- ordered Mg0.5Hg0.5Te (Cm): GGA-PBEsol average electron effective mass 0.07 mₑ
- CsRbTe (F-43m): PET-OMAD-S (machine-learned potential) volume 53.4 Å3/atom
- RbCdClBr2 (P2_1/m), ε_biax = +1.5% in the (001) plane: r²SCAN (remark: without LO-TO splitting) highest Γ-point phonon frequency 258 1/cm
- Li5PS (P4/mmm): PET-OMat-S (machine-learned potential) lowest ω_opt(Γ) (< 0 if imaginary) 159.7 1/cm